| crystal | space group | case | theory | result | expt. |
|---|---|---|---|---|---|
| RuNaAs | #129 | - | r2SCAN+rVV10 | theoretical density 5.87 g/cc; E<sub>coh</sub> 4.10 eV/atom; DOS(E<sub>F</sub>) 0.266 per eV per atom | - |
| CuYTe<sub>2</sub> | #156 | - | r2SCAN+rVV10 | theoretical density 6.08 g/cc; formation energy with respect to competing phases 30 meV/atom; E<sub>coh</sub> 4.40 eV/atom | - |
| ATO-type SiO<sub>2</sub> containing 6 bridging CH<sub>2</sub> groups | - | - | r2SCAN-D4 | theoretical density 1.89 g/cc | - |
| CaPbTeO6 | P312 | - | r2SCAN+rVV10 | theoretical density 6.28 g/cc; formation energy with respect to competing phases 7 meV/atom; E<sub>coh</sub> 4.46 eV/atom | - |
| CaLi | #221 | - | r2SCAN+rVV10 | theoretical density 1.22 g/cc; E<sub>coh</sub> 1.91 eV/atom; DOS(E<sub>F</sub>) 0.818 per eV per atom | - |
| PbHg<sub>4</sub>Pd<sub>3</sub>Cs<sub>2</sub> | #166 | - | r²SCAN | theoretical density 8.98 g/cc; formation energy with respect to competing phases 24 meV/atom; E<sub>coh</sub> 2.11 eV/atom; DOS(E<sub>F</sub>) 0.56 per eV per atom | - |
| zirconium monophosphide (ZrP) | #225 | - | GGA-PBE | theoretical density 5.49 g/cc; E<sub>coh</sub> 6.22 eV/atom; DOS(E<sub>F</sub>) 0.47 per eV per atom | density = 5.43 g/cm³ (α, X-ray) |
| Rh<sub>4</sub>SrGe<sub>4</sub> | #87 | spin polarisation off | r²SCAN | theoretical density 7.89 g/cc; E<sub>coh</sub> 4.90 eV/atom; DOS(E<sub>F</sub>) 0.317 per eV per atom | - |